compound & space group & system & method & result \\
\hline
CaGaAlSiN$_4$ & P3$_1$ & - & DFT-r2SCAN & volume 11.4 Å³/atom \\
CuGeO$_3$ (copper germanate) & Pmmn & (1 0 2) face & r²SCAN+U+rVV10 & surface energy 0.28 J/m2 \\
PdSbO$_4$ & P2$_1$/c & - & DFT-r2SCAN & magnetic moment 0.00 μB/atom \\
KMgAs & P4/nmm & - & HSE06+D3 & theoretical least direct gap 2.35 eV; theoretical band gap with spin-orbit coupling 2.20 eV; density 3.07 g/cm³; energy above competing phases -135 meV/atom \\